First-principles data

formula & symmetry & case & theory & remark & result \\
\hline
clean copper (111) surface & - & reaction Hf(NMe2)4 → C8H23HfN4* + H* (by C-H scission; Hf(NMe2)4 = tetrakis(dimethylamido)hafnium) at a full inhibitor layer of 1,3-dimethylimidazol-2-ylidene (bound by IMe → C5H7N2* + ½ H2; 3.4 per nm²), less one molecule per cell,, 1.48 nm² cell & optB88-vdW//r2SCAN+rVV10 & not checked against measurements; from a constrained structure, not a true saddle; its electronic state is in doubt; the inhibitors move aside, over an unknown barrier & E_TS − E(separated reactants) 0.49 eV; E_a from the adsorbed state 1.70 eV \\
Si–O scission (cluster: Si(CH₃)(OH)₂-OSiH₃, model for: low-k OSG, etchant: H₃PO₄, solvent: water) & - & 3 further explicit waters, etchant at 1 mol/L, associative path & r2SCAN-D4/SMD//B3LYP-D4 & this method missed its lab check; the change with temperature is unreliable & decadic logarithm of the Eyring–Polanyi rate per bond in s⁻¹ at 80 °C with etchant at 1 mol dm⁻³ 0.0; decadic logarithm of the Eyring–Polanyi rate per bond in s⁻¹ at 160 °C with etchant at 1 mol dm⁻³ 0.4 \\
amorphous In-Ga-Zn oxide (In:Ga:Zn = 2:1:2) & - & Zn atom (bonded to 4 O; 3.97 Å from the defect) at interstitial H (charge +1; as a hydroxyl; nearest metals Zn at 2.4 Å, Zn at 2.5 Å, In at 2.8 Å, Ga at 3.0 Å and In at 3.1 Å) & r2SCAN & not checked against measurements; a learned potential made the glass; without the cell's charged background, about 0.2 eV higher per unit of positive charge; with the core hole its sign may differ & initial-state Zn 1s binding energy relative to the average for zinc in the defect-free film -0.21 eV; initial-state ΔBE(Zn 1s) vs. the same atom without the defect 0.06 eV \\
adsorbate-free Ru(0001) & - & C atom (bonded to H, 2 C and Ru, and to Ru of the surface; one of 2 alike) of intact adsorbed Ru(EtCp)2, coverage 0.99 per nm² & RPBE ΔSCF on r2SCAN+rVV10 geometries & its lab check passed, but had no case like this; at best metastable, as a reacted form is lower & E_B(C 1s) (E_F = 0, calibrated to one experimental line) 284.90 eV \\
gas-phase oxidative addition MoCp2 + SiH4 → MoH(SiH3)Cp2 & - & - & ωB97X-D3(BJ) & - & Δ_rS(298 K, 1 bar) -175.2 J/(mol K); vibrational zero-point term in Δ_rH 17.1 kJ mol⁻¹ \\
amorphous Al₂O₃ surface bearing 7.2 OH groups per nm² & - & reaction O-H* + AlMe2(OiPr) → O-AlMe2* + iPrOH (AlMe2(OiPr) = isopropoxodimethylaluminium) at a full inhibitor layer of aniline (bound by aniline + OH* → C6H6N* + H2O; 4.5 per nm²), less one molecule per cell,, 1.11 nm² cell, gas at 10 Pa & transition-state theory on ωB97M-V//r2SCAN+rVV10 & not checked against measurements; an unconfirmed saddle; one patch of a glass that a learned potential made; the slab has a lower form; with estimated vibrations & log10 of the forward rate constant from the adsorbed state (s⁻¹) at 250 °C 5.2 \\
silver & Fm3̄m, No. 225 & free-standing 0.71 nm thick (111) film, 3 atomic layers & RPBE on rescaled r2SCAN geometries & not checked against measurements & energy per atom relative to the bulk crystal at 0 K 0.177 eV atom⁻¹; surface excess energy based on nominal area at 0 K 0.55 J/m2 \\
Al/Sc-terminated Al₃Sc(111) with one Sc atom 2.6 Å below the surface replaced by Si & - & - & rev-vdW-DF2 & - & height of the silicon atom over the uppermost atoms of the pristine surface -2.05 angstrom; Si off-centering distance 0.54 angstrom; Si–Al NN distance 2.72 angstrom; Si Bader charge -1.08 e; max. host atom displacement 0.15 angstrom \\
organosilicate glass (SiCOH) with CH2 as a quarter of its bridges (modelled as Si32C16O48H32) & - & one Ne atom, at one cell's lowest site, centred 2.75 Å from the nearest atom of the undisturbed glass, closest contact Ne to H 2.76 Å & r2SCAN+rVV10 & not checked against measurements; the glass is a bond-switching model & ΔE_sol (free gas → dissolved state, negative if exothermic) -0.14 eV; solution-energy zero-point correction ΔE_ZPE 0.01 eV \\
amorphous phase of In-Ga-Zn-O with 2:1:1 cation stoichiometry & - & Zn atom (neighbours O at 1.87, 1.93 and 2.04 Å; nearest metal Zn at 2.68 Å; 1.93 Å from the defect) at an O vacancy (charge +1; the missing O was bonded to 2 In and 2 Zn; nearest metals Zn at 1.8 Å, Zn at 1.9 Å, In at 2.0 Å, In at 2.4 Å and Ga at 3.7 Å) & LAK on r2SCAN geometries & a learned potential made the glass; it may ionize in a larger cell; this form is never the stable one in HSE06 & site-projected s spin magnetisation (PAW sphere) 0.024 electrons; p contribution to the atom's net spin in its projector augmented-wave (PAW) sphere 0.023 electrons; d contribution to the atomic spin moment inside the PAW sphere 0.010 electrons \\
the reaction SiH2Cl* → SiH2* + Cl* on Si-terminated CoSi2(111) & - & - & harmonic transition-state theory on rev-vdW-DF2 & this method missed its lab check on barriers & decadic logarithm of the forward rate coefficient in s⁻¹ at 200 °C 9.9; decadic logarithm of the forward rate coefficient in s⁻¹ at 300 °C 10.3; decadic logarithm of the forward rate coefficient in s⁻¹ at 400 °C 10.6; log10 of the reverse rate constant in s⁻¹ at 300 °C, per site at unit coverages 10.5 \\
amorphous phase of In-Ga-Zn-O with 10:1:1 cation stoichiometry & - & O atom (bonded to 3 In; 2.51 Å from the defect) at an O vacancy (charge +2; the missing O was bonded to 4 In; nearest metals In at 2.2 Å, In at 2.5 Å, In at 2.6 Å, In at 2.6 Å and In at 3.7 Å) & HSE06 on r2SCAN geometries & such values missed their lab check; a learned potential made the glass & nuclear quadrupole coupling constant C_Q of ¹⁷O 6.43 MHz \\